ωB97M-V/SMD//B3LYP-D4 gives transition state 2 of the aqueous-phase SiF3-OSi(OH)3 + HF reaction (Si–O scission, cluster model of SiO2) (6 further explicit waters, etchant at 1 mol/L, associative path; at this point: Si-O forms) a Si-O Wiberg bond order (bond to the leaving group) of 0.64, an IAO charge on the central Si atom of 2.03 e, a partial charge on the leaving oxygen from intrinsic atomic orbital analysis of -1.03 e and a bond order (Wiberg) of the nascent Si–O bond of 0.08.
ωB97M-V/SMD//B3LYP-D4 gives the second intermediate in the aqueous cleavage of the Si-O bond of Si(OH)2F-OSi(OH)3 (a cluster model of SiO2) by H3PO4 (6 further explicit waters, etchant at 1 mol/L, associative path; at this point: adduct) a Si-O Wiberg bond order (bond to the leaving group) of 0.33, an IAO charge on the central Si atom of 1.93 e and a partial charge on the leaving oxygen from intrinsic atomic orbital analysis of -0.87 e.